Calculated properties

At the r²SCAN+U level, Tl2RuO4 [Pnma, no. 62] shows a total magnetic moment per atom of 0.00 μB per atom.
At the r²SCAN level, TiCoNi2H [P4/mmm] shows a total magnetic moment per atom of 0.00 μB per atom.
According to r²SCAN+rVV10, ZrNbFeCoSnTe [R3m, no. 160] has a total magnetic moment per atom of 0.00 μB per atom.
At the r²SCAN+rVV10 level, Sr11GaSb9 [Iba2, no. 45] shows a total magnetic moment per atom of 0.00 μB per atom.
At the r²SCAN level, ScGaAs2 [Pmc21, no. 26] shows a total magnetic moment per atom of 0.00 μB per atom.
At the r²SCAN+rVV10 level, RuI3 [Pmmn] shows a total magnetic moment per atom of 0.00 μB per atom.
According to r²SCAN+U, potassium cuprate(III) (KCuO2) [Pmmm, no. 47] has a total magnetic moment per atom of 0.00 μB per atom.
According to revTPSS, ordered Ga0.25Al0.75 [Pm-3m, no. 221] has a total magnetic moment per atom of 0.00 μB per atom.
According to r²SCAN, MgSc4N4 [I4/mmm, no. 139] has a total magnetic moment per atom of 0.00 μB per atom.
According to r²SCAN+U, Ag2TiMoO6 [R3, no. 146] has a total magnetic moment per atom of 0.00 μB per atom.
At the PBE0 level, Ba2SiO3(CN2) [P-62m, no. 189] shows a total magnetic moment per atom of 0.00 μB per atom.
According to r²SCAN, KLaAlNbO6 [F-43m, no. 216] has a total magnetic moment per atom of 0.00 μB per atom.
At the r²SCAN level, MgNi3O6 [Cmmm, no. 65] shows a total magnetic moment per atom of 0.00 μB per atom.
According to r²SCAN+rVV10, MgPdO3 [P21/c, no. 14] has a total magnetic moment per atom of 0.00 μB per atom.
According to r²SCAN, HfMo6S8 [P-1] has a total magnetic moment per atom of 0.00 μB per atom.
According to r²SCANh, bismuth pyrotitanate (Bi2Ti2O7) [P41, no. 76] has a total magnetic moment per atom of 0.00 μB per atom.
According to r²SCAN, Ba3Ta2Si2N8 [Pca21] has a total magnetic moment per atom of 0.00 μB per atom.
According to r²SCAN, TlAsO2 [Pbcm, no. 57] has a total magnetic moment per atom of 0.00 μB per atom.
According to r²SCAN+rVV10, cadmium polonide (CdPo) [F-43m, no. 216] has a total magnetic moment per atom of 0.00 μB per atom.
According to r²SCAN, CuAg2Zn3 [P-3m1, no. 164] has a total magnetic moment per atom of 0.00 μB per atom.
According to r²SCAN, Bi2TeF4 [R-3m] has a total magnetic moment per atom of 0.00 μB per atom.
At the r²SCAN level, Y5Ni4AuSnSb4 [I-4, no. 82] shows a total magnetic moment per atom of 0.00 μB per atom.
According to r²SCAN, Cs2CuVTe3S [P-1, no. 2] has a total magnetic moment per atom of 0.00 μB per atom.
According to r²SCAN, Hg4Sn3 [R-3m, no. 166] has a total magnetic moment per atom of 0.00 μB per atom.
According to r²SCAN+U, DyMoO3 [Pnma] (remark: 4f moments left out) has a total magnetic moment per atom of 0.00 μB per atom.
At the r²SCAN level, AlGePN4 [I212121, no. 24] shows a total magnetic moment per atom of 0.00 μB per atom.
At the r²SCAN+rVV10 level, LiCu2ZnTe4 [I-42m] shows a total magnetic moment per atom of 0.00 μB per atom.
At the r²SCAN+rVV10 level, ZnAlSbTe [Pmm2] shows a total magnetic moment per atom of 0.00 μB per atom.
According to HSE06, LaSc3Te6 [C2/m] has a total magnetic moment per atom of 0.00 μB per atom.
At the r²SCAN+rVV10 level, CaAl2 [P6/mmm, no. 191] shows a total magnetic moment per atom of 0.00 μB per atom.
According to r²SCAN, Cd3Sb2O8 [C2/m] has a total magnetic moment per atom of 0.00 μB per atom.
According to r²SCAN+rVV10, Zn4Sb2Te3 [P-4, no. 81] has a total magnetic moment per atom of 0.00 μB per atom.